First-principles data

r2SCAN gives interstitial O atom in the vicinity of the a-SiO2/a-InGaZnO4 interface (1.8 Å into the amorphous InGaZnO4 from interface 1, bonded to 1 In + 1 Si + 1 Zn at charge +2, bonded to 1 In + 1 Si + 1 Zn at charge -2) (remark: one site in one model; the defect moves or rebonds away from this site; not converged with the cell's size; the same calculation in HSE06 missed its lab check) a thermodynamic transition level ε(+1/0) relative to the valence band maximum of amorphous InGaZnO4 of 0.56 eV.

HSE06 gives interstitial O near the interface of amorphous Al2O3 on amorphous InGaZnO4 (1.5 Å into the amorphous InGaZnO4 from interface 2, bonded to 1 Al + 1 O at charge 0, bonded to 1 Al + 2 In at charge -2) (remark: one site in one model; a metastable level; includes a wider rearrangement of the stack; not converged with the cell's size; this method missed its lab check) a thermodynamic transition level ε(-1/-2) relative to the valence band maximum of amorphous InGaZnO4 of 1.22 eV, a trap depth below the conduction band of amorphous InGaZnO4, -1/-2 transition of 1.40 eV, a thermodynamic transition level ε(-1/-2) relative to the valence band maximum of amorphous Al2O3 of 1.10 eV and a trap depth below the conduction band of amorphous Al2O3, -1/-2 transition of 4.33 eV.

HSE06 predicts that C on O's site with added H near the interface of amorphous HfO2 on amorphous InGaZnO4 (6.7 Å into the amorphous InGaZnO4 from interface 1) (remark: one site in one model; one charge is only metastable; the glass itself may hold the carrier; the passivant doesn't stay bonded at the defect; a nearby site is lower; a lower state of another sort isn't counted; includes a wider rearrangement of the stack; an unsure charge correction; this method missed its lab check) has a thermodynamic transition level ε(+7/+5) relative to the valence band maximum of amorphous InGaZnO4 of 3.03 eV.